Computed values

monoclinic HfO₂, tin replacing hafnium adjacent to carbon replacing oxygen, charge -1, spin 1/2, on the O site with 4 Hf at a mean 2.20 Å, about C1 symmetry, nucleus: O with 3 Hf at 2.08 to 2.14 Å, 2.68 Å from the atom with the most spin by DFT-HSE06 (remark: this charge is never the stable one) -> ¹⁷O A-tensor eigenvalue of smallest magnitude -6.51 MHz, intermediate-magnitude principal value of the ¹⁷O hyperfine tensor -7.00 MHz, principal component of A(¹⁷O) with the largest absolute value -28.5 MHz, core-polarization contribution to the ¹⁷O isotropic hyperfine coupling constant 5.71 MHz